Calculated properties

Task: estimate the r2SCAN+rVV10 on rescaled rev-vdW-DF2 geometries result for S in place of one Si atom 3.1 Å below the Ni-terminated δ-Ni2Si(100) surface (axes b < a < c) (remark: the same calculation in rev-vdW-DF2 missed its lab check on pure metals; the clean slab may be magnetic).
Answer: substitution energy (S taken from gaseous H2S minus H2, Si returned to solid Si) 1.54 eV

Q: What does RPBE on rescaled rev-vdW-DF2 geometries give for Hf in place of one Co atom in the top plane of the ferromagnetic Co(0001) surface (remark: the same calculation in rev-vdW-DF2 missed its lab check on pure metals)?
A: The substitution energy (Hf taken from solid Hf, Co returned to ferromagnetic solid Co) is -0.53 eV and the segregation energy (from the like site 4.0 Å deep, negative if this site is favored) is -0.59 eV.

Task: estimate the rev-vdW-DF2 result for a single indium atom substituted into the ruthenium lattice 2.1 Å beneath the (0001) face (remark: this method missed its lab check on pure metals).
Answer: substitution energy (In taken from gaseous InH3 minus 3/2 H2, Ru returned to solid Ru) -0.92 eV and segregation energy (from the like site 4.2 Å deep, negative if this site is favored) 0.10 eV

Task: estimate the BEEF-vdW on rescaled rev-vdW-DF2 geometries result for a single H-for-Ni substitution 4.2 Å under the mixed Al–Ni termination of NiAl(110) (H sits at the side of the vacancy, whose formation is included) (remark: the same calculation in rev-vdW-DF2 missed its lab check on pure metals).
Answer: substitution energy (H taken from gaseous ½ H2, Ni returned to ferromagnetic solid Ni) 1.72 eV

Q: What does rev-vdW-DF2 give for the Si-terminated NbSi2(10-12) surface with one Si atom at 1.9 Å depth replaced by W (remark: this method missed its lab check on pure metals)?
A: The substitution energy (W taken from solid W, Si returned to solid Si) is 2.08 eV and the segregation energy (from the like site 4.1 Å deep, negative if this site is favored) is -0.33 eV.

Task: estimate the BEEF-vdW on rescaled rev-vdW-DF2 geometries result for substitutional N at the Ti site 1.0 Å below the Si-terminated C54-TiSi2(111) surface (axes a < b < c, N relaxes off the site) (remark: the same calculation in rev-vdW-DF2 missed its lab check on pure metals; the clean surface is partly reconstructed).
Answer: substitution energy (N taken from gaseous NH3 minus 3/2 H2, Ti returned to solid Ti) 2.28 eV and segregation energy (from the like site 4.7 Å deep, negative if this site is favored) -2.28 eV

Task: estimate the r2SCAN+rVV10 on rescaled rev-vdW-DF2 geometries result for one Hf atom filling a single Ni vacancy 3.8 Å beneath the Si-terminated (111) facet of NiSi2 (remark: the same calculation in rev-vdW-DF2 missed its lab check on pure metals; a whole plane shifted sideways, so it may depend on the slab's size; metastable, as a structure with a displaced host atom lies lower).
Answer: substitution energy (Hf taken from solid Hf, Ni returned to ferromagnetic solid Ni) 3.27 eV

Q: What does rev-vdW-DF2 give for the Si-terminated CoSi2(111) surface with one Si atom at 4.5 Å depth replaced by Ge (remark: this method missed its lab check on pure metals; the thin clean slab is slightly more stable with its upper planes slid)?
A: The substitution energy (Ge taken from solid Ge, Si returned to solid Si) is 0.70 eV and the segregation energy (from the like site 6.1 Å deep, negative if this site is favored) is 0.00 eV.

Q: What does RPBE on rescaled rev-vdW-DF2 geometries give for Nb in place of one Mo atom in the top plane of the Mo(110) surface (remark: the same calculation in rev-vdW-DF2 missed its lab check on pure metals)?
A: The substitution energy (Nb taken from solid Nb, Mo returned to solid Mo) is -0.51 eV and the segregation energy (from the like site 4.4 Å deep, negative if this site is favored) is -0.12 eV.

Q: What does rev-vdW-DF2 give for Zr in place of one Rh atom 4.3 Å below the Rh(111) surface (remark: this method missed its lab check on pure metals)?
A: The substitution energy (Zr taken from solid Zr, Rh returned to solid Rh) is -2.12 eV.

Task: estimate the r2SCAN+rVV10 on rescaled rev-vdW-DF2 geometries result for a single H-for-Si substitution 4.9 Å under the mixed Ni–Si termination of NiSi(111) (axes b < a < c, H sits at the side of the vacancy, whose formation is included) (remark: the same calculation in rev-vdW-DF2 missed its lab check on pure metals).
Answer: substitution energy (H taken from gaseous ½ H2, Si returned to solid Si) 1.62 eV

Task: estimate the BEEF-vdW on rescaled rev-vdW-DF2 geometries result for ruthenium replacing one molybdenum atom 2.4 Å beneath the silicon-terminated (10-11) face of hexagonal MoSi2 (remark: the same calculation in rev-vdW-DF2 missed its lab check on pure metals).
Answer: substitution energy (Ru taken from solid Ru, Mo returned to solid Mo) -0.29 eV and segregation energy (from the like site 4.6 Å deep, negative if this site is favored) -0.45 eV

Task: estimate the rev-vdW-DF2 result for substitutional Ag at the Ru site 4.2 Å below the Ru/Si-terminated (110) surface of CsCl-type RuSi (remark: this method missed its lab check on pure metals; run without spin, though it may be magnetic).
Answer: substitution energy (Ag taken from solid Ag, Ru returned to solid Ru) 3.02 eV

Q: What does rev-vdW-DF2 give for a single niobium atom substituted into the iridium lattice 4.4 Å beneath the (111) face (remark: this method missed its lab check on pure metals)?
A: The substitution energy (Nb taken from solid Nb, Ir returned to solid Ir) is -2.07 eV.

Task: estimate the PBEsol on r2SCAN geometries result for Al_Ta substitutional defect in amorphous TaB2 (mean over sites) (remark: not checked against measurements; a learned potential made the glass).
Answer: substitution energy (against bulk Al and bulk Ta) 1.72 eV

Task: estimate the RPBE on rescaled rev-vdW-DF2 geometries result for a single ruthenium atom substituted into the tungsten lattice 2.2 Å beneath the (110) face (remark: the same calculation in rev-vdW-DF2 missed its lab check on pure metals).
Answer: substitution energy (Ru taken from solid Ru, W returned to solid W) 0.77 eV and segregation energy (from the like site 4.4 Å deep, negative if this site is favored) 0.01 eV

Task: estimate the r2SCAN+rVV10 on rescaled rev-vdW-DF2 geometries result for B in place of one Al atom in the top plane of the Al/Ru-terminated RuAl(110) surface (remark: the same calculation in rev-vdW-DF2 missed its lab check on pure metals; the slab may have a lower magnetic state).
Answer: substitution energy (B taken from gaseous BH3 minus 3/2 H2, Al returned to solid Al) 0.51 eV and segregation energy (from the like site 4.2 Å deep, negative if this site is favored) -0.65 eV

Q: What does BEEF-vdW on rescaled rev-vdW-DF2 geometries give for Cl in place of one Al atom in the top plane of the Al/Ir-terminated IrAl(110) surface (Cl relaxes off the site) (remark: the same calculation in rev-vdW-DF2 missed its lab check on pure metals)?
A: The substitution energy (Cl taken from gaseous HCl minus ½ H2, Al returned to solid Al) is 1.93 eV and the segregation energy (from the like site 4.4 Å deep, negative if this site is favored) is -5.34 eV.

Q: What does r2SCAN+rVV10 on rescaled rev-vdW-DF2 geometries give for the N_Si defect 2.6 Å beneath the Si-terminated MnP-type RhSi(011) surface (axes b < a < c, N relaxes off the site) (remark: the same calculation in rev-vdW-DF2 missed its lab check on pure metals; a whole plane shifted sideways, so it may depend on the slab's size)?
A: The substitution energy (N taken from gaseous NH3 minus 3/2 H2, Si returned to solid Si) is 4.78 eV and the segregation energy (from the like site 4.2 Å deep, negative if this site is favored) is -0.03 eV.

Q: What does r2SCAN+rVV10 on rescaled rev-vdW-DF2 geometries give for a single Cu-for-Rh substitution 4.3 Å under the mixed Al–Rh termination of RhAl(110) (remark: the same calculation in rev-vdW-DF2 missed its lab check on pure metals)?
A: The substitution energy (Cu taken from solid Cu, Rh returned to solid Rh) is 2.14 eV.

Task: estimate the RPBE on r2SCAN geometries result for Sn_W substitutional defect in amorphous WN (mean over sites) (remark: not checked against measurements; a learned potential made the glass).
Answer: substitution energy (against bulk Sn and bulk W) 2.32 eV

Q: What does BEEF-vdW on rescaled rev-vdW-DF2 geometries give for a single bromine atom substituted into the copper lattice 4.1 Å beneath the (111) face (remark: the same calculation in rev-vdW-DF2 missed its lab check on pure metals)?
A: The substitution energy (Br taken from gaseous HBr minus ½ H2, Cu returned to solid Cu) is 2.29 eV.

Task: estimate the rev-vdW-DF2 result for the Al-terminated Al3Ti(110) surface with one Al atom at 5.4 Å depth replaced by I (remark: this method missed its lab check on pure metals).
Answer: substitution energy (I taken from gaseous HI minus ½ H2, Al returned to solid Al) 1.66 eV

Task: estimate the PBEsol on r2SCAN geometries result for Cu_Nb substitutional defect in amorphous NbN (mean over sites) (remark: not checked against measurements; a learned potential made the glass).
Answer: substitution energy (against bulk Cu and bulk Nb) 2.61 eV